Task: estimate the DFT-HSE06 result for a (110)-oriented surface of cubic CsInBr3 (Fm-3m) (film thickness 16.1 Å).
Answer: calculated smallest direct gap 1.994 eV

Task: estimate the rVV10 result for a two-dimensional structure of tetragonal CoTe (P4/nmm) (2 monolayers).
Answer: average DOS within approximately ±0.2 eV of the Fermi level 1.093 states/eV per atom